| Compound | Space group | System | experimental value | Theory | Remark | Top optical phonon [cm⁻¹] |
|---|---|---|---|---|---|---|
| CdIn2 | Fm-3m | - | - | SevenNet-0 (machine-learned potential) | without LO-TO splitting | 102 |
| YScAlN3 | P3m1 | uniaxial strain ε = -2.4% along [1-100] | - | PET-OMAD-S (machine-learned potential) | without LO-TO splitting | 683 |
| zinc blende aluminium phosphide | - | uniaxial strain ε = +1.5% along [001] | unstrained AlP (zincblende, F-43m): zone-centre TO phonon 54.62 meV (300 K) | GGA-PBEsol | without LO-TO splitting | 434 |
| TiMo2AlCo8 | P3m1 | - | - | EAM (force field) | without LO-TO splitting | 395 |